Simulation summary

We ran r2SCAN on GeTiO₄ (P312, #149) (+1% equibiaxial strain in (0001), other strain components zero) and found that its energy difference ΔE with respect to the unstrained lattice is -0.024 meV atom⁻¹ and its average in-plane stress (tensile positive) is 0.272 GPa.
We ran PET-OMAD-S (machine-learned potential) on CdHgSSe (R3m, #160) (under uniaxial strain of +0.8% in the [0001] direction) and found that its energy difference ΔE with respect to the unstrained lattice is 0.332 meV atom⁻¹ and its σ_uniaxial (tensile > 0) is 0.482 GPa.
When Mg₂ZnO₃ (magnesium zinc oxide) (P3̄m1, #164) (under uniaxial strain of -3.6% in the [0001] direction) is calculated with PBE, the energy difference ΔE with respect to the unstrained lattice is 11.47 meV atom⁻¹ and the σ_uniaxial (tensile > 0) is -10.08 GPa.
We ran PET-MAD-S 1.6+D3(BJ) (machine-learned potential) on BeBr2 (Ibam) (+3% uniaxial strain along [001], other dimensions held) and found that its energy difference ΔE with respect to the unstrained lattice is 3.826 meV atom⁻¹ and its σ_uniaxial (tensile > 0) is 1.567 GPa.
When AlGa₃P₄ (aluminum gallium phosphide) (P4̄3m, #215) (+1.5% (001) biaxial strain) is calculated with PET-OMAD-S (machine-learned potential), the energy difference ΔE with respect to the unstrained lattice is 3.311 meV atom⁻¹ and the average in-plane stress (tensile positive) is 1.739 GPa.
When antifluorite K2Se (Fm-3m) (+1.5% biaxial strain in the (001) plane) is calculated with SevenNet-0 (machine-learned potential), the energy difference ΔE with respect to the unstrained lattice is 1.692 meV atom⁻¹ and the average in-plane stress (tensile positive) is 0.463 GPa.
When Na4Cr4PAs3 (Pmm2) (+0.8% uniaxial strain along [001]) is calculated with PBE (remark: doubtful: it includes the strain energy of another functional's geometry), the energy difference ΔE with respect to the unstrained lattice is 0.044 meV atom⁻¹.
When In₆GaAlN₈ (indium gallium aluminum nitride) (P3m1, #156) (+3% equibiaxial strain in (0001), other strain components zero) is calculated with MACE-MPA-0 (machine-learned potential), the energy difference ΔE with respect to the unstrained lattice is 23.27 meV atom⁻¹ and the average in-plane stress (tensile positive) is 7.835 GPa.